Computed values

cubic AlBiLa2O6 (No. 225) | PBEsol (remark: doubtful) | directional harmonic mean hole mass ⟨1/m_h*⟩⁻¹: 1.406 mₑ
monoclinic HfK2MgO4 (No. 12), -2% uniaxial strain along [001] | PBE (remark: doubtful) | directional harmonic mean hole mass ⟨1/m_h*⟩⁻¹: 1.964 mₑ
tetragonal AsGa2P (No. 115) | revTPSS | directional harmonic mean hole mass ⟨1/m_h*⟩⁻¹: 0.163 mₑ
ClGa2N, atomically thin sheet | PW91 | directional harmonic mean hole mass ⟨1/m_h*⟩⁻¹: 0.454 mₑ
trigonal O2Ti (No. 152), +1% uniaxial strain along [11-20] | PBE (remark: doubtful) | directional harmonic mean hole mass ⟨1/m_h*⟩⁻¹: 1.702 mₑ; vs observed: unstrained O2Ti (anatase, I41/amd): hole mass = 0.8 m_e
monoclinic AlGaIn4S3Se3 (No. 8), -2% biaxial strain in the (001) plane | PBE+D3(BJ) | directional harmonic mean hole mass ⟨1/m_h*⟩⁻¹: 0.431 mₑ | E_strain: 4.133 meV/atom | ⟨σ_∥⟩ (tension positive): -1.400 GPa
trigonal C6GeSi5 (No. 157), +1% biaxial strain in the (10-10) plane, other dimensions held | GFN1-xTB (tight binding) | directional harmonic mean hole mass ⟨1/m_h*⟩⁻¹: 0.980 mₑ | E_strain: 3.458 meV/atom | ⟨σ_∥⟩ (tension positive): 4.749 GPa
trigonal S7SeW4 (No. 156), -1% uniaxial strain along [11-20] | rev-vdW-DF2 | directional harmonic mean hole mass ⟨1/m_h*⟩⁻¹: 0.932 mₑ | E_strain: 1.371 meV/atom | σ (uniaxial, tension positive): -2.329 GPa